{"compound": "baddeleyite (zirconia)", "system": "Cl_O–Mg_Zr center, charge -2, spin 1/2, on the O site with 3 Zr at a mean 2.09 Å, about C1 symmetry, nucleus: Zr with 7 O at 2.05 to 2.29 Å, 3.29 Å from the atom with the most spin", "method": "PBEsol on HSE06 geometries", "remark": "hardly checked against measurements for such a metal; the orbital term is left out, and may be large; the isotropic part lacks core polarization", "axial ⁹¹Zr hyperfine coupling b (A∥ = a + 2b) [MHz]": -1.46}